non-crystalline SiO₂ carrying 4.1 Si-CH₃ moieties per nm², etch step (*O)2Si(CH3)2 + HCl(g) → (*O)2SiCl(CH3) + CH4(g) (HCl replacing CH3), central Si with r(Si–O) = 1.64, 1.65 Å and r(Si–C) = 1.84, 1.85 Å before reaction, scissile bond 1.84 Å, A_cell = 1.45 nm²
functional: RPBE//r2SCAN+rVV10
remark: r2SCAN+rVV10 missed its lab check on barriers; may include the release of crowding strain; one patch of a glass that a learned potential made; one site of one small amorphous model
energy barrier from the adsorbed reactants to the transition state: 2.04 eV
transition state energy E_TS referenced to the free reactants: 2.01 eV
backward barrier from the surface-bound products: 3.27 eV

Si(001)-(2×1) with all other surface sites capped by H, reaction Cl* + H* → HCl(g) (recombinative desorption; both atoms leave one Si atom) with both atoms from the first of two neighbouring top atoms that aren't dimerised (SiH-Cl and SiH-H), 2.36 nm² surface cell
functional: RPBE//r2SCAN+rVV10
remark: r2SCAN+rVV10 missed its lab check on barriers
barrier height: 2.32 eV
backward barrier from the adsorbed products: 0.50 eV

otherwise H-covered Si(001)-2×1, reaction NH3(g) → NH2* + H* (dissociative adsorption; NH2 goes to the Si atom and H to the Ge atom) at the two atoms of one dimer (bare Si and bare Ge), 2.36 nm² cell
functional: r2SCAN+rVV10
remark: this method missed its lab check on barriers
activation barrier from the adsorbed state: 0.97 eV
relative energy of the transition state (zero = separated reactants): -0.50 eV
reverse barrier: 1.59 eV

monoclinic HfO₂(-111) with hydroxyl coverages of 2.3 OH/nm² (terminal) and 2.3 OH/nm² (bridging), reaction O-H* + MoOCl4 → O-MoOCl3* + HCl (first ligand exchange), 1.31 nm² surface cell
functional: r2SCAN+rVV10
remark: this method missed its lab check on barriers; a lower path may exist
activation barrier from the adsorbed state: 0.67 eV
relative energy of the transition state (zero = separated reactants): -1.00 eV
backward barrier from the adsorbed products: 1.25 eV

amorphous Si3N4 with 4.3 NH2 and 4.3 NH per nm², reaction C6H4N3* + H2O → benzotriazole + OH* at a full inhibitor layer of benzotriazole (bound by benzotriazole + NH2* → C6H4N3* + NH3; 3.4 per nm²), 1.16 nm² cell
functional: optB88-vdW//r2SCAN+rVV10
remark: r2SCAN+rVV10 missed its lab check on layers' densities and losses; its edge-sharing tetrahedra may be unusually reactive; one patch of a glass that a learned potential made; the saddle covers only part of the step; the slab has a lower form; the top comes before the co-reactant splits
E_a from the adsorbed state: 1.74 eV
ΔE_TS (vs. separated reactants): 1.09 eV